Calculated properties

At the GGA-PBEsol level, a Ta dopant on a Sc site (Ta_Sc) in Sn6ScCa (P4/mmm) (1 of 4 replaced) shows a substitution energy E_sub of 2.84 eV.
According to GGA-PBEsol, an In dopant on an Al site (In_Al) in AlCoMn2 (F-43m) (1 of 8 replaced) (remark: doubtful) has a net μ_spin per cell of 16 Bohr magnetons and a highest spin magnetic moment among all atomic sites of 2.518 Bohr magnetons.
At the PET-MAD-S 1.6+D3(BJ) (machine-learned potential) level, CdLiI3 (C2/m) shows a G_VRH of 4.30 GPa, a Hill Young's modulus EH of 11.55 GPa and a Hill-averaged Poisson ratio of 0.344.
According to GGA-PBEsol, Sr2PAt (R-3m) has a bulk modulus B of 31 GPa.
At the DFT-LDA level, the NbTi2Ge2 (1 0 0) surface (P4/mbm) (film thickness 6.8 Å) shows a N(E) within ~0.2 eV of EF of 1.105 states/eV per atom.
At the r2SCAN meta-GGA level, a Ta dopant on a W site (Ta_W) (site 5 of 5) in MoW5N6 (P3m1) (1 of 20 replaced) shows a substitution energy E_sub of -1.19 eV.
At the GGA-PBEsol level, PtCoReV (P2/m) (remark: doubtful: it relaxed to a cell whose proportions differ from the given one's by over 8%) shows a N(E) within ~0.4 eV of EF of 0.812 states/eV per atom, a G_VRH of 166.2 GPa, a Hill Young's modulus EH of 422.3 GPa, a Hill-averaged Poisson ratio of 0.270, a longitudinal acoustic velocity (polycrystalline average) of 5.785 km/s and a polycrystalline transverse sound velocity of 3.246 km/s.
At the SCAN level, Na2KCs3P3H3 (R3) (remark: doubtful: it includes the strain energy of another functional's geometry) shows an enthalpy of formation of -0.43 eV atom⁻¹.
According to MACE-MPA-0+D3(BJ) (machine-learned potential), a neutral As-on-Sb antisite (site 2 of 2) in Al4As3Sb (P3m1) (64-atom cell, from the pure elements) has an E_form of -0.86 eV.
According to DFT-LDA, the (010) surface of Na2CuF4 (P21/c) (4.6 Å film) has a highest spin magnetic moment among all atomic sites of 0.629 Bohr magnetons.
At the HSE06 hybrid DFT level, a (10-10) surface slab of Al3NiTi2 (thickness ≈ 9 Å, indices referred to the ordered cell, Si substituted for the outermost Al) shows a computed E_gap of 0.00 eV.
At the DFT-LDA level, Mg substituting for Cd (site 2 of 2) in Cd2HgSe3 (R3) (1 in 8) shows a computed energy gap between occupied and unoccupied states of 0.000 eV.
At the r2SCAN meta-GGA level, FeCo2NiSe6 (R3) shows a N(E) within ~0.4 eV of EF of 0.544 states/eV per atom.
According to MS0, a neutral Mo-site vacancy (V_Mo) in MoW2Ta (P4mm) (32-atom supercell, referenced to the pure elements) (remark: doubtful: it includes the strain energy of another functional's geometry) has an E_form of 4.23 eV.
According to r2SCAN meta-GGA, C substituting for N in FeRhCo2N (P2/m) (1 in 6) has a N(E) within ~0.4 eV of EF of 0.669 states/eV per atom, a spin polarization near the Fermi level of -65.09 %, a net μ_spin per cell of 45.14 Bohr magnetons and a highest spin magnetic moment among all atomic sites of 2.994 Bohr magnetons.
According to vdW-DF-cx, RuIrCo3 (Imm2) has a computed E_gap of 0.00 eV.